KLuSnO4 (space group Pnma), gap: HSE06 | the Bethe-Salpeter equation (on r²SCAN's bands, from HSE06's gap) | optical gap (first bright exciton, based on the HSE06 fundamental gap) 3.47 eV